Task: estimate the LDA result for the (010) surface of orthorhombic MoIrPt7 (Fmm2, #42).
Answer: surface energy per unit area 2.16 J/m^2

Task: estimate the r2SCAN result for the (10-1) surface of monoclinic SrLaMgHfO5F (P2_1, #4).
Answer: surface energy per unit area 1.24 J/m^2

Q: What does r2SCAN give for the (100) surface of tetragonal AlAs (P4_2/mnm, #136)?
A: The surface energy per unit area is 0.59 J/m^2.

Task: estimate the r2SCAN result for the (100) surface of monoclinic Ti2Ir2PtZn (C2/m, #12).
Answer: surface energy per unit area 2.25 J/m^2

Task: estimate the r2SCAN result for the (11-22) surface of hexagonal SrTa4O11 (P6_322, #182).
Answer: surface energy per unit area 1.27 J/m^2

Q: What does r2SCAN give for the (11-28) surface of hexagonal ThGe (P6_3/mmc, #194)?
A: The surface energy per unit area is 1.32 J/m^2.

Q: What does r²SCAN+rVV10 give for the (110) surface of Re2Ga3 (I4/mmm)?
A: The surface energy per unit area is 1.66 J/m^2.

Q: What does r2SCAN give for the (10-14) surface of Ra9Pd6O2 (R-3)?
A: The surface energy per unit area is 0.43 J/m^2.